DFT results

HSE06 + spin-orbit coupling predicts that electrons in LaScGeO5 (space group C2/c) has a Seebeck coefficient at 300 K and a carrier concentration of 1e+18 cm⁻³ of -397 uV/K, a Seebeck coefficient at 300 K and a carrier concentration of 1e+19 cm⁻³ of -206 uV/K and a Seebeck coefficient at 300 K and a carrier concentration of 1e+20 cm⁻³ of -68 uV/K. r2SCAN + spin-orbit coupling gives holes in the valence band of As₄Ni₄Ti₂Zr (space group Pm) (remark: The undoped crystal's own electrons and holes change the coefficient by 10 μV/K or more up to 10²¹ per cm³ at 300 K, up to 10²¹ at 600 K and up to 10²¹ at 900 K, and the second set's often at heavier doping and lower temperature too. Those values, of which some even have their sign reversed, hang on the overlap, and on giving electrons and holes the same relaxation time. r2SCAN can close a real gap. HSE06 gives these bands no gap) a Seebeck coefficient at 600 K and a carrier concentration of 1e+18 cm⁻³ of -2 uV/K, a Seebeck coefficient at 600 K and a carrier concentration of 1e+19 cm⁻³ of -2 uV/K, a Seebeck coefficient at 600 K and a carrier concentration of 1e+20 cm⁻³ of 2 uV/K and a Seebeck coefficient at 600 K and a carrier concentration of 1e+21 cm⁻³ of 24 uV/K. r2SCAN+U+rVV10 gives SnMoO2 (space group P2/c) a total magnetic moment per atom of 0.00 Bohr magnetons per atom. DFT-r2SCAN gives Bi2O3 (space group P21/c) a clamped-ion dielectric permittivity ε(∞) of 5.71, an ε_ionic of 41.1, an index of refraction (n) of 2.39, an optical birefringence of 0.139, an electronic zero-frequency reflectivity R(0) of 0.168 and an electronic polarizability αe of 12.3 Å³ per formula unit. When Bi2O3 (monoclinic, P21/c) is measured, the refractive index is 2.45 (at 589 nm, only one index listed). DFT-r2SCAN gives Cl₁₅CoZr₆ (space group Im3̄m) a cV(298 K) of 0.447 J/g·K. DFT-r2SCAN predicts that AsMn₃ (space group Cmcm) (remark: without LO-TO splitting) has a highest optical phonon frequency at Γ of 265 cm-1. DFT-HSE06 gives the O 1s core level of Sr2TmNbO6 (space group Imm2) a binding energy EB (E_VBM = 0) of 526.38 eV. r2SCAN+U predicts that Mg₁₄MnO₁₆Zn (space group Pmmm) (for T = 300 K) has a frequency ω at which the normalized cumulative κL of 100 nm grains reaches 50% of 171 cm-1 and a frequency ω at which the normalized cumulative κL of 100 nm grains reaches 90% of 396 cm-1. DFT-r2SCAN predicts that BaF₁₂Nb₂ (space group P1) (remark: signs depend on the cell's orientation) has a linear EO (Pockels) coefficient r11 of -0.32 pm/V, a linear EO (Pockels) coefficient r63 of 0.29 pm/V, a linear EO (Pockels) coefficient r62 of -0.21 pm/V, a linear EO (Pockels) coefficient r41 of 0.13 pm/V, a linear EO (Pockels) coefficient r31 of -0.12 pm/V and a linear EO (Pockels) coefficient r32 of 0.00 pm/V. DFT-r2SCAN gives AgAlSi3O8 (space group P-1) an O rms vibrational amplitude per axis at 0 K of 6.2 pm, an O rms vibrational amplitude per axis at 300 K of 11.8 pm, an Al rms vibrational amplitude per axis at 0 K of 4.5 pm, an Al rms vibrational amplitude per axis at 300 K of 8.4 pm, a Si rms vibrational amplitude per axis at 0 K of 4.3 pm and a Si rms vibrational amplitude per axis at 300 K of 8.2 pm. r2SCAN+rVV10 predicts that TcCl3 (space group C2/m) (at 600 K) has a κL,a of 4.7 W/(m K), a b-direction phonon thermal conductivity kph of 5.5 W/(m K) and a c-axis phonon thermal conductivity kph of 1.0 W/(m K). DFT-r2SCAN predicts that ordered CuIn₀.₅Al₀.₅S₂ (space group I4̄) has a max. longitudinal piezo coefficient e of 0.26 C/m², a piezoelectric coefficient d33 maximized over crystal orientation of 3.0 pC/N, a maximum shear piezoelectric coefficient d of 6.0 pC/N, a magnitude of the hydrostatic piezoelectric coefficient dh of 0.0 pC/N, an effective g33 along the optimum direction of 36.2 mV m/N and a maximum thickness-mode electromechanical coupling coefficient k_t² of 0.6 %. r2SCAN + spin-orbit coupling gives holes in the valence band of AsPRu (space group Pmn2₁) (remark: The undoped crystal's own electrons and holes change the coefficient by 10 μV/K or more up to 10¹⁹ per cm³ at 600 K and up to 10²⁰ at 900 K, and the second set's often at heavier doping and lower temperature too. Those values hang on the gap, and on giving electrons and holes the same relaxation time. r2SCAN usually makes a gap too narrow. HSE06 gives these bands a gap of 0.95 eV) a peak τ-scaled power factor σS²/τ at 300 K of 20 ×10¹⁰ W/(m K² s), a peak τ-scaled power factor σS²/τ at 600 K of 59 ×10¹⁰ W/(m K² s) and a peak τ-scaled power factor σS²/τ at 900 K of 91 ×10¹⁰ W/(m K² s). DFT-r2SCAN gives La4N2Se2S (space group C2/m) (remark: without LO-TO splitting) a highest optical phonon frequency at Γ of 565 cm-1. r2SCAN + spin-orbit coupling predicts that free carriers (electrons) in Cu₂O₃Si (space group Imm2) (remark: The undoped crystal's own electrons and holes change the coefficient by 10 μV/K or more up to 10¹⁸ per cm³ at 900 K, and the second set's often at heavier doping and lower temperature too. Those values hang on the gap, and on giving electrons and holes the same relaxation time. r2SCAN usually makes a gap too narrow. HSE06 gives these bands a gap of 2.34 eV) has a Seebeck coefficient at 300 K and a carrier concentration of 1e+18 cm⁻³ of -431 uV/K, a Seebeck coefficient at 300 K and a carrier concentration of 1e+19 cm⁻³ of -238 uV/K and a Seebeck coefficient at 300 K and a carrier concentration of 1e+20 cm⁻³ of -84 uV/K. r2SCAN+U predicts that CaO₆Si₂V (space group C2/c) (remark: without LO-TO splitting) has a highest optical phonon frequency at Γ of 1054 cm-1.